Computed values

At the r2SCAN+D3(BJ) level, Sn substituting for Zr (site 3 of 3) in ScZr5N6 (C2/m) (1 in 15) shows a density of states within about 0.4 eV of the Fermi level of 0.282 states/eV per atom.
According to HSE06 hybrid DFT, tetragonal Ir2PdGa3 (P4/mmm) has a density of states within about 0.2 eV of the Fermi level of 0.175 states/eV per atom.
At the DFT (PBEsol) level, the (010) surface of Rb2TiBr4I2 (C2/m) (7.5 Å film) shows an ionization energy of 6.12 eV.
According to r2SCAN meta-GGA, monoclinic Pt2Pd8Bi (C2/m) has a density of states within about 0.4 eV of the Fermi level of 1.162 states/eV per atom.
According to vdW-DF-C09, a (010) slab of orthorhombic Mg3LaY2Ir3 (Amm2) (12.5 Å thick film) (remark: doubtful: it includes the strain energy of another functional's geometry) has a surface energy of 1.68 J/m2.
According to DFT (PBEsol), Ni8Au (I4/mmm) has a bulk modulus of 221 GPa.
At the DFT (PBEsol) level, neutral interstitial antimony (Sb_i) in triclinic In7As2Sb5 (P1) (pure-element reservoirs, 42-atom supercell) shows a formation energy of 2.21 eV.
According to r2SCAN meta-GGA, Sc substituting for Ti in TiVMo2O6 (R3) (1 in 4) (remark: doubtful: the cells may differ in a second way, such as a distortion that only some of them made, so their differences needn't come from the stated change) has a lattice constant a of 5.042 Å, a lattice constant c of 14.77 Å, a mean distance from the doped site to its 6 nearest neighbours of 2.113 Å and a change in volume per atom of 0.989 %.